amorphous SiO2 with 4.1 OH per nm², reaction O-H* + Hf(OiPr)4 → O-Hf(OiPr)3* + iPrOH (Hf(OiPr)4 = tetraisopropoxohafnium) at a full inhibitor layer of bis(dimethylamino)dimethylsilane (bound by SiMe2(NMe2)2 + H* → SiC4H12N* + C2H7N; 2.1 per nm²), 1.45 nm² cell
functional: HSE06-D3(BJ)//r²SCAN+rVV10
remark: not checked against measurements; an unconfirmed saddle; one patch of a glass that a learned potential made; the slab has a lower form
transition-state energy relative to the separated reactants: -0.07 eV
activation barrier from the adsorbed state: 0.94 eV
transition-state energy difference between the inhibited and uninhibited surfaces (inhibited − uninhibited, each at its best site): 1.27 eV